formula & case & method & binding energy Eb of the lowest-energy direct exciton [eV] & optical gap (lowest bright exciton) [eV] & refractive index at λ = 589 nm from the Bethe–Salpeter equation & lab value \\
\hline
h-BN & uniaxially strained by -1.5% along [1-100] & G0W0+BSE & 0.835 & 5.818 & 2.103 & unstrained BN (hexagonal (graphite-like), P63/mmc): refractive index 1.8 (300 K, infrared); unstrained BN (hexagonal, P63/mmc): exciton binding energy 130 meV \\